Simulation summary

scheelite-type SrMoO4 (space group I41/a)
functional: LDA
enthalpy of formation: -2.85 eV atom⁻¹
lab value: formation enthalpy -1561.1 kJ/mol, or -2.6966 eV/atom (298 K)